- tetragonal Hf2PbBaO6 (P4/mmm), pressure: 5 GPa: GW (G0W0@PBEsol) calculated smallest direct gap 4.373 eV
- FeMnCl4, 2D form: PBEsol+U magnetic moment 1.50 μB/atom
- trigonal Hf3S4Se2 (P-3m1): PBE+D3(BJ) hole mass (harmonic mean over directions) 0.307 m_e
- rhombohedral SnAl2MgO6 (R32): PBE electron effective mass 0.30 m_e
- MoTe2, sheet, +3.6% biaxial strain in its plane: PBE energy relative to the unstrained cell 27.75 meV/atom, mean in-plane stress, positive in tension 3.208 N/m
- Sr4Ti3O10 (I4/mmm), -1.6% uniaxial strain along [100]: PBEsol electron effective mass 0.58 m_e
- tetragonal Al2FeMn (P4/mmm): PBEsol lattice constant a 2.860 Å, lattice constant c 5.931 Å, density 5.640 g/cm³, mean distance to the nearest neighbour 2.478 Å, shortest distance from Mn to its first shell of neighbours 2.571 Å, longest distance from Mn to its first shell of neighbours 2.965 Å
- orthorhombic InMn3Ti3P (Amm2): PBEsol magnetic moment 0.12 μB/atom
- trigonal Mg6SSe5 (P3m1): PBEsol bulk modulus 49 GPa
- L12 PtFe3, under uniaxial strain of -1% in the [001] direction: MEAM (force field) energy relative to the unstrained cell 0.295 meV/atom, uniaxial stress, positive in tension -0.724 GPa
- monoclinic BiScLi2S4 (C2/m): MS2 hole mass (harmonic mean over directions) 0.677 m_e
- orthorhombic BAlNSb (Pmm2), pressure: 9 GPa: PBEsol lattice constant a 2.746 Å, lattice constant b 3.699 Å, lattice constant c 5.232 Å, density 5.423 g/cm³, mean distance to the nearest neighbour 1.855 Å, shortest distance from N to its first shell of neighbours 1.562 Å
- trigonal Sn2Ge5Si5 (P3m1), under uniaxial strain of +3% in the [11-20] direction: MACE-MPA-0 (machine-learned potential) energy relative to the unstrained cell 5.488 meV/atom, uniaxial stress, positive in tension 2.418 GPa
- ZrPtS2Se2, sheet, +1.5% biaxial strain in its plane: GFN1-xTB (tight binding) (remark: doubtful: this method may have relaxed the cell to another structure than the given one) lowest optical phonon at the zone centre (negative if imaginary) 52.76 cm⁻¹
- PbCdS2 (Cm), at 0.5 GPa: rev-vdW-DF2 volume 23.5 Å³/atom
- NaMnWO4 (P4122): PBE+U lattice constant a 6.460 Å, lattice constant c 8.802 Å
- rhombohedral Ga2BiScO6 (R3): PBE lowest optical phonon at the zone centre (negative if imaginary) 120.5 cm⁻¹, mean electronic relative permittivity 5.555, long-wavelength refractive index (mean over directions) 2.357, birefringence (extraordinary less ordinary index) -0.049
- orthorhombic Li5PS4Cl2 (Amm2), under uniaxial strain of -0.75% in the [010] direction: r2SCAN lattice constant a 7.175 Å, lattice constant b 10.29 Å, lattice constant c 5.961 Å, density 1.999 g/cm³, mean distance to the nearest neighbour 2.219 Å, shortest distance from Li to its first shell of neighbours 2.299 Å
- monoclinic NbTaAlYO8 (P2): PBE calculated band gap 3.37 eV
- orthorhombic Zr2CaBaO6 (Cmmm): LDA (VWN) calculated band gap 3.09 eV
- SnSiO4 (C2221): PBEsol calculated band gap 2.91 eV
- tetragonal Zn6MnV (P4/mmm): PBEsol (remark: doubtful) density of states within about 0.2 eV of the Fermi level 0.410 states/eV per atom, spin polarisation near the Fermi level -5.39 %, largest spin moment on one atom 2.436 μB
- ErMn2AlAs (I4mm): SevenNet-0 (machine-learned potential) lowest optical phonon at the zone centre (negative if imaginary) 91.07 cm⁻¹
- cubic Ni2CoRu (F-43m): r2SCAN magnetic moment 1.26 μB/atom